First-principles data

L21 InAu₂Y (111); r2SCAN; E_vac − E_F 4.34 eV
Cd₂Pd₃Zr (11-20) [P-3m1]; r2SCAN; E_vac − E_F 4.32 eV
CoY (110) [Pm-3m]; r2SCAN; E_vac − E_F 3.76 eV
Cu₂Y (121) [Imma]; r2SCAN; E_vac − E_F 3.44 eV
Cu₃Pt (111) [Pm-3m]; r2SCAN; E_vac − E_F 4.98 eV
NbTiC₂ (110) [P4/mmm]; r2SCAN; E_vac − E_F 3.83 eV
Mn2(CN2)N [R-3m], (10-14) surface; r2SCAN; E_vac − E_F 4.00 eV
YCBr [C2/m], (001) surface; r2SCAN+rVV10; E_vac − E_F 4.51 eV